Compound	Symmetry	Case	Method	Remark	Highest phonon wavenumber at q = 0 (without LO–TO splitting) [cm-1]
SnCu2S3	Imm2, #44	at 12 GPa	PET-OMAD-S (machine-learned potential)	without LO-TO splitting	407
FeNbTa	Imma, #74	-	SG4	without LO-TO splitting	354
SnGe3S2Se2	R3m, #160	-	LDA	without LO-TO splitting	256
BaTiAs2	P63/mmc	on the lattice of BaHfAs2	HSE06	without LO-TO splitting	246
AuNi4Hf	F-43m, #216	-	r2SCAN	without LO-TO splitting	376
Al5N2P2As	R3m, #160	-	PET-OMat-S (machine-learned potential)	without LO-TO splitting	688
InCu2Rh	P4/mmm, #123	-	MACE-MPA-0 (machine-learned potential)	without LO-TO splitting	198
W2VTiN4	Pmm2, #25	-	PBEsol	without LO-TO splitting	644
Sc3N2	P-3m1	-	PBEsol	without LO-TO splitting	542
MnMgTeO6	P312, #149	-	r2SCAN	not the ground state; without LO-TO splitting	700
ordered AlAs0.6Sb0.4	Imm2, #44	-	PET-MAD-S 1.6 (machine-learned potential)	without LO-TO splitting	355
AlMgCu6	Fm-3m, #225	-	r2SCAN	without LO-TO splitting	332
Zn3LiBa4Ge4	I-42m, #121	-	PET-OMat-S (machine-learned potential)	without LO-TO splitting	347
Sn3Ga3Au2CuZr3	P-1, #2	-2% biaxial strain in the (010) plane	PBEsol	without LO-TO splitting	234
HfLi2P2	P-3m1, #164	-	r2SCAN	without LO-TO splitting	431
VPt	P4/mmm	+2% uniaxial strain along [001]	PBEsol+D3(BJ)-ATM	without LO-TO splitting	231